Calculated properties

PbCN2 [Pnma, No. 62] was studied in DFT-r2SCAN, where its heat of formation equals 0.06 eV/atom. Within DFT-PBE, CsPt2Ge2(001) [I4/mmm, No. 139] is found to have a surface energy per unit area of 0.24 J/m². Within DFT-r2SCAN, Ca2NdMg4Ge4(013) [Imm2, No. 44] is found to have a surface energy per unit area of 0.90 J/m². B1 RaSe was studied in r2SCAN+rVV10, where its heat of formation equals -2.25 eV/atom.